Computed values

formula & space group & theory & remark & energy of mixing from ZnSbI and ZnPI in the Cmcm structure [meV/atom] \\
\hline
Zn2SbPI2 & #6 & LDA (VWN) & doubtful: it includes the strain energy of another functional's geometry & 13.87 \\